Simulation summary

[HISS] MgCu2-type NpNi₂: computed band gap = 0.00 eV
[DFT-LDA] beta-BaCu₂S₂, [001]–[100] shear strain: +5.4%: computed band gap = 0.23 eV [experiment: unstrained BaCu2S2 (phase not stated): band gap = 2.3 eV]
[HSE06+D3(BJ)] Hf₂Zr₂NbS₁₀ (P3m1), (0001) plane strained biaxially by +0.5%: computed band gap = 0.00 eV
[HSEsol] YFe₂O₆ (P-31m): computed band gap = 0.00 eV
[DFT (r2SCAN)] HfZrMo₄O₁₆ (C2), P = 20 GPa: computed band gap = 3.18 eV
[DD-r²SCANH] RbZnInCl6 (P312): computed band gap = 7.09 eV
[WC] As2Te3 (R-3c), on the lattice of Sb2Te3: computed band gap = 0.21 eV [experiment: unstrained As2Te3 (C2/m): band gap = 1.0 eV (298 K)]
[DFT (PBEsol)] Mg₃Y₂Lu₂Co₂ (P2/m): computed band gap = 0.00 eV